clean AlN(101̄0), surface Al atom (bonded to 3 N, and to W of the adsorbate; 0.1 Å above the adsorbate-free surface's top heavy atom) beside reacted W(CO)6 (split into C6O5W (on Al and N) and O (on Al)), θ = 1.08 nm⁻² by HSE06 ΔSCF on r2SCAN+rVV10 geometries (remark: its lab check passed, but had no case like this; its calibration, in a metal, may not carry over; other products may be lower) → Al 2p3/2 binding energy (referenced to the vacuum level of the adsorbate-free surface, calibrated to one measured line) 78.59 eV